First-principles data

We ran DFT-r2SCAN on La6Pd13Cd4 (space group Im-3m) and found that its magnetic moment is 0.00 μ_B/atom.
When HgPt2Se3 (space group P-3m1) is calculated with DFT-r2SCAN, the magnetic moment is 0.00 μ_B/atom.
When chalcopyrite cadmium tin diarsenide (space group I-42d) is calculated with r2SCAN+rVV10, the magnetic moment is 0.00 μ_B/atom.
We ran DFT-r2SCAN on GdNiGeH2 (space group P63/mmc) (remark: the magnetic order is undecided) and found that its magnetic moment is 0.00 μ_B/atom.
We ran DFT-r2SCAN on Ba2Ge2HF (space group Amm2) and found that its magnetic moment is 0.00 μ_B/atom.
We ran DFT-r2SCAN on Mg6Ni16Si7 (space group Fm-3m) and found that its magnetic moment is 0.00 μ_B/atom.
We ran r2SCAN+rVV10 on KSrBiIBr (space group P4/nmm) and found that its magnetic moment is 0.00 μ_B/atom.
When LaSi (lanthanum monosilicide) (space group Cmcm) is calculated with DFT-PBEsol, the magnetic moment is 0.00 μ_B/atom.
When Sr2CuO2Cl (space group R-3m) is calculated with DFT-r2SCAN, the magnetic moment is 0.00 μ_B/atom.
When Sc4N3H (space group R-3m) is calculated with DFT-r2SCAN (remark: the magnetic order is undecided), the magnetic moment is 0.00 μ_B/atom.
When Ac2Os2I (space group P-6m2) is calculated with r2SCAN+rVV10 (remark: the magnetic order is undecided), the magnetic moment is 0.22 μ_B/atom.
When SnW3O9 (space group P6/mmm) is calculated with DFT-r2SCAN, the magnetic moment is 0.00 μ_B/atom.
We ran r2SCAN+rVV10 on RbK2Au3Sb2 (space group R-3m) and found that its magnetic moment is 0.00 μ_B/atom.
We ran DFT-r2SCAN on Li2IrGe (space group F-43m) and found that its magnetic moment is 0.00 μ_B/atom.
When LiCdScF6 (space group P-31c) is calculated with DFT-r2SCAN, the magnetic moment is 0.00 μ_B/atom.
We ran r2SCAN+rVV10 on TaNbS (space group P4/nmm) and found that its magnetic moment is 0.00 μ_B/atom.